First-principles data

Task: estimate the HSE06 hybrid DFT result for the nitrogen interstitial adjacent to a substitutional silicon impurity at the hafnium site (Nᵢ–Si_Hf) in monoclinic HfO₂ in P2₁/c, No. 14 (charge 0, spin 1/2, about C1 symmetry, nucleus: Hf with 6 O at 2.03 to 2.21 Å and 1 N at 2.32 Å, 2.32 Å from the atom with the most spin) (remark: this charge is never the stable one; the isotropic part lacks core polarization).
Answer: isotropic hyperfine coupling constant of ¹⁷⁷Hf -13.2 MHz and axial hyperfine constant b of hafnium-177 with A∥ = a + 2b -1.07 MHz